First-principles data

formula; method; remark; nearest-neighbor W distance at the saddle point of the minimum-barrier hop [Å]; height above the topmost atom of the clean surface at the saddle point of the lowest-barrier hop [Å]; Bader charge at the saddle point of the lowest-barrier hop [e]; abs(m_s) of the adatom from Hirshfeld partitioning, saddle point of the lowest-barrier hop [Bohr magnetons]
a single Cu adatom on W(100); r²SCAN+rVV10; the slab's magnetism may be an artefact; 2.51; 2.14; -0.27; 0.00